Computed values

Calculations on a ferroelectric Pca2_1 ZrO<sub>2</sub>(001) film sandwiched between Mo(110) electrodes under short-circuit conditions (8 cation planes thick, bcc Mo strained to fit the film, abrupt single-domain model, polarization counted from cubic fluorite, with 1/2 F added for each outermost cation at its top interface, polarized away from the top interface) with LDA on r2SCAN+rVV10 geometries (remark: not checked against measurements) yield an out-of-plane E-field in the film (negative if depolarizing) of -0.2 MV/cm. Calculations on the Sc-vacancy pair (ScAl–VN) in wurtzite aluminum nitride (charge +2, spin 1/2, about Cs symmetry, nucleus: N with 4 Al at 1.84 to 1.93 Å, 3.55 Å from the atom with the most spin, mean of 2 alike) with r2SCAN on HSE06 geometries yield a quadrupolar coupling constant C<sub>Q</sub> for nitrogen-14 of 0.65 MHz and a spin-up minus spin-down electron count in the atom's Voronoi cell of 0.022 electrons. Calculations on the IrAl/Zn<sub>0.67</sub>Mg<sub>0.33</sub>O/IrAl stack in short circuit ((0001)-oriented wurtzite film, Al-terminated (001) electrodes) (8 cation planes thick, ordered alloy with zigzag chains of the rarer cation, CsCl-type IrAl strained to fit the film, single domain, at the interface that the polarization points toward) with r2SCAN+rVV10 (remark: not checked against measurements; the electrode is strained by up to 6.2%; an interface reacted; the film reconstructed here) yield an O(film)–Al(electrode) contacts per unit interface area of 7.3 per nm², a shortest O(film)–Al(electrode) distance of 1.75 angstrom, a mean separation of film O and electrode Al atoms in contact across the interface of 1.81 angstrom, a Zn(film)–Al(electrode) contacts per unit interface area of 6.1 per nm², a shortest Zn(film)–Al(electrode) distance of 2.54 angstrom and a mean separation of film Zn and electrode Al atoms in contact across the interface of 2.70 angstrom. With rev-vdW-DF2, we obtain for the reaction AlH3(N(CH3)3)* → AlH2(N(CH3)3)* + H* on Al-terminated Al3Ta(110) precovered with 3.6 N(CH3)2 per nm² (1.4 nm² cell) (remark: this method missed its lab check on clean surfaces' barriers; the layer rearranges into a higher form than its reference, and a lower one may exist; any barrier to entering the layer is left out; only an estimate, as no saddle converged; the top lies below the separated reactants or products) an apparent activation barrier, referenced to the gas-phase reactant of -0.60 eV.